Computed values

Crystal & Space group & Case & Method & Remark & Workfunction [eV] & measured \\
\hline
NbCo$_6$Ge$_6$ & P6/mmm & (10-11)-oriented surface, 3.7 Å film & PBE & - & 4.5 & - \\
HfCoNiSi$_2$ & P4/nmm & (100)-oriented surface, 7.4 Å film & r²SCAN+rVV10 & - & 4.7 & - \\
SnBi & - & (100) film, about 9 Å thick, with Pb for the outermost Sn & r²SCAN & - & 4.0 & - \\
Cr$_2$AsSb & P-6m2 & (11-20)-oriented surface, 3.8 Å film & BLYP & - & 4.7 & - \\
TiPtSi & Pnma & (010)-oriented surface, 3.8 Å film & r²SCAN & - & 4.5 & - \\
FeCoNi & P2/m & (001) surface, 12.2 Å film & vdW-DF & - & 4.7 & - \\
TaMoC2 & Imm2 & (100) surface, 7.4 Å film & vdW-DF2 & - & 4.0 & - \\
Mo$_3$CrN$_4$ & P-6m2 & (11-20)-oriented surface, 7.0 Å film & PBEsol & doubtful & 4.2 & - \\
trigonal tellurium & - & (0001)-oriented surface, 9.9 Å film & SCAN & - & 4.6 & Te (P3121): work function = 4.7 eV (contact potential) \\
Hf3C2N & Immm & (001) surface, 9.7 Å film & PBE & - & 3.4 & - \\
Ta$_5$NbN$_6$ & P-62m & (10-10)-oriented surface, 9.0 Å film & LDA & - & 4.7 & - \\
PtPdSe4 & P21/c & (010) surface, 5.8 Å film & revPBE & - & 4.9 & - \\